Simulation summary

According to r²SCAN0, LiCl [P63mc] has a computed smallest direct gap of 8.46 eV, a density of 1.74 g/cm³ and a formation energy with respect to competing phases of -2071 meV/atom. In experiments on LiCl (NaCl structure, Fm-3m), the band gap is 9.4 eV. In experiments on LiCl (rock-salt, Fm-3m), the density is 2.068 g/cm³ (298 K).
At the HSE06 level, monoclinic Y2O3 shows a computed smallest direct gap of 5.82 eV. Experimentally, Y2O3 (cubic, Ia-3) has a band gap of 5.6 eV.
According to r²SCAN+U, Cr2CoO8 [P-1, No. 2] has a computed smallest direct gap of 1.37 eV.
At the r2SCAN level, NaInCr2O8·2H2O [C2/m] shows a computed smallest direct gap of 2.95 eV.
According to HSE06, SnRb2Br5Cl [Cm, No. 8] has a computed smallest direct gap of 2.31 eV.
At the r²SCAN+rVV10 level, Be2P2O7 [C2, No. 5] shows a computed smallest direct gap of 7.38 eV.
At the HSE06 level, RhAgRb2F6 [Fm-3m, No. 225] shows a computed smallest direct gap of 3.84 eV.
According to HSE06, BaK2O2 [I-42d, No. 122] has a computed smallest direct gap of 2.75 eV.